Simulation summary

We ran SG4 on the (101̄0) surface plane of YCuIn (P6̄2m) (19.3 Å thin film) (remark: doubtful) and found that its D(E) averaged from about 0.2 eV below to about 0.2 eV above E_F is 0.631 states/eV per atom. We ran r²SCAN on a (0001) slab of AuCu₂Sn₄ (around 9 Å in thickness, indices relative to the ordered structure's axes, outermost Sn exchanged for Bi) and found that its D(E) averaged from about 0.2 eV below to about 0.2 eV above E_F is 0.453 states/eV per atom. We ran vdW-DF-cx on the (11-20) surface of La4N2O (R-3m) (7.2 Å film) and found that its D(E) averaged from about 0.2 eV below to about 0.2 eV above E_F is 0.680 states/eV per atom. When LiMoOsAl (F4̄3m) is calculated with r2SCAN+SOC, the D(E) averaged from about 0.2 eV below to about 0.2 eV above E_F is 0.111 states/eV per atom. We ran r²SCAN on the (10-11) surface of MoPd4 (R-3m) (4.7 Å film) (remark: doubtful) and found that its D(E) averaged from about 0.2 eV below to about 0.2 eV above E_F is 1.193 states/eV per atom. We ran GGA-PBEsol on the (112̄0) surface plane of La₂CoNiO₆ (R3̄) (10.9 Å thin film) and found that its D(E) averaged from about 0.2 eV below to about 0.2 eV above E_F is 0.583 states/eV per atom and its maximum site-projected spin moment is 1.391 Bohr magnetons. We ran HISS on the (010) surface plane of ordered TiNiGe₀.₅Si₀.₅ (Pmc2₁) (14.0 Å thin film) and found that its D(E) averaged from about 0.2 eV below to about 0.2 eV above E_F is 0.317 states/eV per atom. We ran r2SCAN+rVV10 on a two-dimensional structure of Hf₃Te₂ (I4/mmm) (1-layer) and found that its D(E) averaged from about 0.2 eV below to about 0.2 eV above E_F is 0.393 states/eV per atom. We ran HSE on the (110) surface plane of YScGe₂ (Pmc2₁) (9.4 Å thin film) and found that its D(E) averaged from about 0.2 eV below to about 0.2 eV above E_F is 0.304 states/eV per atom. When the (110) surface plane of ordered Ta₀.₅Nb₁.₅TiC₃ (C2/m) (8.9 Å thin film) is calculated with r²SCAN, the D(E) averaged from about 0.2 eV below to about 0.2 eV above E_F is 0.284 states/eV per atom. When the (010) surface plane of Au₈CuGe₂ (C2/m) (5.3 Å thin film) is calculated with HISS, the D(E) averaged from about 0.2 eV below to about 0.2 eV above E_F is 0.212 states/eV per atom. When the (001) surface plane of Ru₄Ni (Immm) (13.1 Å thin film) is calculated with HSE, the D(E) averaged from about 0.2 eV below to about 0.2 eV above E_F is 0.704 states/eV per atom. When NbGa (I4₁/amd) is calculated with r²SCAN, the D(E) averaged from about 0.2 eV below to about 0.2 eV above E_F is 0.263 states/eV per atom. We ran LDA on the (010) surface plane of Ta₂Rh₃ (Fdd2) (13.1 Å thin film) and found that its D(E) averaged from about 0.2 eV below to about 0.2 eV above E_F is 0.907 states/eV per atom. We ran HSE on the (010) surface plane of Bi₃AsSe₂ (C2/c) (20.7 Å thin film) and found that its D(E) averaged from about 0.2 eV below to about 0.2 eV above E_F is 0.430 states/eV per atom. When a (111) film of PdIn2 (about 7 Å thick, with Cd for the outermost In) is calculated with GGA-PBEsol (remark: doubtful), the D(E) averaged from about 0.2 eV below to about 0.2 eV above E_F is 0.466 states/eV per atom. We ran LDA on the (110) surface plane of Ti₃Zn₂Ga (P4/mmm) (4.0 Å thin film) and found that its D(E) averaged from about 0.2 eV below to about 0.2 eV above E_F is 1.876 states/eV per atom. When the (0001) surface plane of Cr₃N₂ (R3̄c) (4.7 Å thin film) is calculated with GGA-PBEsol, the D(E) averaged from about 0.2 eV below to about 0.2 eV above E_F is 0.749 states/eV per atom. When the (112̄0) surface plane of CaYPt₄Sn₂ (P6̄m2) (6.8 Å thin film) is calculated with r2SCAN+SOC (remark: doubtful), the D(E) averaged from about 0.2 eV below to about 0.2 eV above E_F is 0.471 states/eV per atom. We ran GGA-PBEsol on a (100) slab of Ti₂In₅ (approximately 10 Å thick) (remark: doubtful: the cells may be in different spin or electronic states, so their differences needn't come from the stated change) and found that its D(E) averaged from about 0.2 eV below to about 0.2 eV above E_F is 0.972 states/eV per atom. When the (010) surface plane of MgNiSi (Pnma) (5.9 Å thin film) is calculated with r2SCAN+rVV10, the D(E) averaged from about 0.2 eV below to about 0.2 eV above E_F is 0.388 states/eV per atom. We ran r²SCAN on the (101) surface of HfTi2Si2 (P4/mbm) (10.5 Å film) and found that its D(E) averaged from about 0.2 eV below to about 0.2 eV above E_F is 0.788 states/eV per atom. We ran SOGGA on Si4C3Sn (R3m) and found that its D(E) averaged from about 0.2 eV below to about 0.2 eV above E_F is 0.124 states/eV per atom. We ran GGA-PBEsol on the (100) surface plane of CeOsSi₃ (I4mm) (8.3 Å thin film) and found that its D(E) averaged from about 0.2 eV below to about 0.2 eV above E_F is 1.224 states/eV per atom.